Calculations on PrPd3S4 [Pm-3n] with DFT-PBEsol yield an electronic DOS in a window of about ±0.4 eV centered on the Fermi energy of 0.836 states/eV per atom, a degree of spin polarisation around EF of 65.39 % and a largest local magnetic moment (spin contribution) of 1.862 μ_B.
With r²SCAN+SOC, we obtain for a Cl-on-O substitution (site 1 of 4) in Ba2Nb5O9 [P4/mmm] (1 in every 18 substituted) an electronic DOS in a window of about ±0.4 eV centered on the Fermi energy of 0.217 states/eV per atom.
Calculations on a neutral O interstitial in Cu9Al2Ge [P4/mmm] (48-atom cell) with DFT-PBEsol yield an electronic DOS in a window of about ±0.4 eV centered on the Fermi energy of 0.291 states/eV per atom.
Calculations on Se substituting for Te in La3Te4 [I-43d] (1 in 16) with DFT-HSE06 yield an electronic DOS in a window of about ±0.4 eV centered on the Fermi energy of 0.625 states/eV per atom.
With DFT-r2SCAN, we obtain for an As-on-N substitution in MgZr3N [Pm-3m] (1 in every 8 substituted) an electronic DOS in a window of about ±0.4 eV centered on the Fermi energy of 0.580 states/eV per atom.
Calculations on VPd12 [Im-3] with DFT-HSE06 yield an electronic DOS in a window of about ±0.4 eV centered on the Fermi energy of 0.817 states/eV per atom, a modulus of rigidity (Hill average) of 46.53 GPa, a Young's modulus (Voigt–Reuss–Hill average) of 127.4 GPa, an elastic stiffness c11 of 243.0 GPa, an elastic stiffness c12 of 121.4 GPa and an elastic stiffness c44 of 38.85 GPa.
With DFT-PBEsol, we obtain for a neutral Sr-site vacancy in Sr6Mg2N [Fm-3m] (36 atoms/cell) an electronic DOS in a window of about ±0.4 eV centered on the Fermi energy of 0.966 states/eV per atom.
Calculations on a neutral Sc-on-Mo antisite in ScMo2Fe9 [R-3m] (36 atoms/cell) with DFT-PBEsol yield an electronic DOS in a window of about ±0.4 eV centered on the Fermi energy of 1.235 states/eV per atom, a degree of spin polarisation around EF of -3.12 %, a net spin magnetic moment per cell of 28.87 μ_B and a largest local magnetic moment (spin contribution) of 1.669 μ_B.
With SG4, we obtain for YPd6Cu6 [C2/m] an electronic DOS in a window of about ±0.4 eV centered on the Fermi energy of 0.345 states/eV per atom.
Calculations on an As-on-Si substitution (next to 3 Co and 6 Zr) in ZrCoSi [P21/m] (1 in every 12 substituted) with DFT-HSE06 (remark: doubtful: the average over energy may be far from the value at the Fermi level itself, and can even change the other way) yield an electronic DOS in a window of about ±0.4 eV centered on the Fermi energy of 0.485 states/eV per atom.
Calculations on LaZr7Si4 [Immm] (near configuration) with DFT-PBEsol yield an electronic DOS in a window of about ±0.4 eV centered on the Fermi energy of 0.767 states/eV per atom and a pairwise interaction energy ΔE_int (positive = repulsive) of -0.166 eV.
Calculations on a Ni-on-Sn substitution in cobalt distannide [I4/mcm] (with 25% nickel) with DFT-r2SCAN yield an electronic DOS in a window of about ±0.4 eV centered on the Fermi energy of 0.701 states/eV per atom.
Calculations on a S-on-Se substitution in Zr5Pb3Se [P63/mcm] (1 in every 4 substituted) with r²SCAN+SOC yield an electronic DOS in a window of about ±0.4 eV centered on the Fermi energy of 0.480 states/eV per atom.
With DFT-r2SCAN, we obtain for a vanadium-on-Hf substitution in HfZr2Cu [P4/mmm] (1 in every 8 substituted) an electronic DOS in a window of about ±0.4 eV centered on the Fermi energy of 0.879 states/eV per atom.
With DFT-r2SCAN, we obtain for FeRh4ZnIn2 [P4/mmm] an electronic DOS in a window of about ±0.4 eV centered on the Fermi energy of 0.283 states/eV per atom, a degree of spin polarisation around EF of -29.49 %, a modulus of rigidity (Hill average) of 79.44 GPa, a Young's modulus (Voigt–Reuss–Hill average) of 208.9 GPa, an elastic stiffness c11 of 305.1 GPa and an elastic stiffness c12 of 111.1 GPa.
With PBEsol+SOC, we obtain for TbCu4In [F-43m] an electronic DOS in a window of about ±0.4 eV centered on the Fermi energy of 1.138 states/eV per atom, a largest local magnetic moment (spin contribution) of 5.686 μ_B and a highest atom-resolved orbital moment mL in absolute value of 1.870 μ_B.
Calculations on a Si-on-As substitution (9-fold site) in ScRh6As4 [P-6m2] (1 in every 12 substituted) with OFR2 yield an electronic DOS in a window of about ±0.4 eV centered on the Fermi energy of 0.532 states/eV per atom.
With DFT (LDA), we obtain for an Al-on-Si substitution (next to 3 Ge, 2 Si and 5 W) in ordered WGe0.75Si1.25 [Amm2] (with 20% aluminum) an electronic DOS in a window of about ±0.4 eV centered on the Fermi energy of 0.250 states/eV per atom.
Calculations on a Na-on-Ti substitution in D019 Ti3In [P63/mmc] (with 8.33% sodium) with DFT-r2SCAN yield an electronic DOS in a window of about ±0.4 eV centered on the Fermi energy of 1.157 states/eV per atom.
Calculations on a neutral Cu-on-Al antisite (next to 10 Al, 1 Cu and 1 Mo) in MoCuAl10 [P-1] (36-atom cell) with DFT-HSE06 yield an electronic DOS in a window of about ±0.4 eV centered on the Fermi energy of 0.391 states/eV per atom.
With HSEsol, we obtain for an Al-on-Ga substitution (12-fold site) in SrCoGa5 [P4/mmm] (1 in every 20 substituted) an electronic DOS in a window of about ±0.4 eV centered on the Fermi energy of 0.304 states/eV per atom.
With AM05, we obtain for a neutral Al vacancy (4-fold site) in ScNi2Al3 [P63/mmc] (48-atom cell) an electronic DOS in a window of about ±0.4 eV centered on the Fermi energy of 0.429 states/eV per atom.
Calculations on a neutral Ta-site vacancy in TiTaAl4 [I-4m2] (24 atoms/cell) with TM yield an electronic DOS in a window of about ±0.4 eV centered on the Fermi energy of 0.433 states/eV per atom.
With DFT (LDA), we obtain for CaCu3S3 [R-3] an electronic DOS in a window of about ±0.4 eV centered on the Fermi energy of 0.586 states/eV per atom.
Calculations on AlB2-type titanium diboride with DFT-PBEsol yield an electronic DOS in a window of about ±0.4 eV centered on the Fermi energy of 0.138 states/eV per atom.
Calculations on Hf substituting for Sc in CrB-type ScSi [Cmcm] (1 in 14) with TPSS yield an electronic DOS in a window of about ±0.4 eV centered on the Fermi energy of 0.515 states/eV per atom.
Calculations on a neutral Nb-site vacancy (site 2 of 2) in ZrNb2N3 [R32] (48 atoms/cell) with MS-B86bl yield an electronic DOS in a window of about ±0.4 eV centered on the Fermi energy of 0.311 states/eV per atom.
Calculations on a neutral Sn vacancy in BaMg6Sn2 [P4/mmm] (36-atom cell) with TASK yield an electronic DOS in a window of about ±0.4 eV centered on the Fermi energy of 0.262 states/eV per atom.
With DFT-HSE06, we obtain for TaWMoSe6 [Cm] an electronic DOS in a window of about ±0.4 eV centered on the Fermi energy of 0.262 states/eV per atom.
With LAK, we obtain for a neutral Mo vacancy in MoReS2Te2 [Imm2] (24-atom cell) an electronic DOS in a window of about ±0.4 eV centered on the Fermi energy of 0.380 states/eV per atom.
Calculations on a neutral Fe-on-Ir antisite in Fe3IrSi4 [R3] (32-atom cell) with HISS yield an electronic DOS in a window of about ±0.4 eV centered on the Fermi energy of 0.177 states/eV per atom, a degree of spin polarisation around EF of 16.59 %, a net spin magnetic moment per cell of 20.74 μ_B and a largest local magnetic moment (spin contribution) of 2.190 μ_B.
With r²SCAN+SOC, we obtain for a Sr-on-K substitution (12-fold site) in K8Na3Tl13 [R-3m] (1 in every 8 substituted) an electronic DOS in a window of about ±0.4 eV centered on the Fermi energy of 0.222 states/eV per atom.